DFT results

According to MVS, ordered Hf0.125Ti0.875S [P-6m2, hexagonal] (remark: doubtful: the average over energy may be far from the value at the Fermi level itself, and can even change the other way) has a density of states within about 0.4 eV of the Fermi level of 0.234 states/eV per atom.